Simulation summary

We ran r²SCAN+rVV10 on the band of the rock of CH3 bonded to N (the 3rd highest in wavenumber of 3 such; 4 modes per cell) at the reacting site after the step O-SiMe3* + ZrCp(NMe2)3 → O-Zr(C5H5)(NMe2)2* + SiMe3(NMe2) (earlier: SiMe3(NMe2) binds at O-H and loses NMe2 as HNMe2) on alpha-cristobalite SiO2 (101) surface carrying 4.9 × 10¹⁴ single silanols/cm² (1.6 nm² surface cell) (remark: the product may have lower forms) and found that its contribution of the assigned motion to the band is 67 %.
We ran rev-vdW-DF2 on HCHO adsorbed on Al-terminated NiAl(100) and found that its ΔE_ZPE upon adsorption is 0.08 eV, its Bader net charge Q_ads is -1.65 e, its work function change upon adsorption at one adsorbate per 1.0 nm² is -0.15 eV and its highest harmonic vibrational frequency of the adsorbate is 2966 1/cm.
We ran RPBE on r²SCAN geometries on Ti-site Y in amorphous TiSi (sample mean, one value per site) (remark: not checked against measurements; a learned potential made the glass; some hops end in hardly any well; sites were chosen for an easy hop of the host's atom) and found that its activation barrier for a jump into an adjacent vacant Ti site is 0.71 eV and its vacancy-assisted diffusion activation energy measured from the Ti self-diffusion value (difference of migration barriers, less the binding to the vacancy) is -0.76 eV.
We ran r²SCAN+rVV10 on a free-standing (111) film of 6 cation layers cut from monoclinic (P21/c) HfO2 (bare, doped with 1 Ti for Hf per 49 Å² cell, dopants in the second cation layer) (remark: not checked against measurements) and found that its mean effective co-ordination number of titanium is 5.6, its mean Ti–ligand bond length is 1.990 Å, its mean net atomic charge of Ti from Bader analysis is 2.34 e and its average change in bond vectors far from the dopants is 0.00 Å.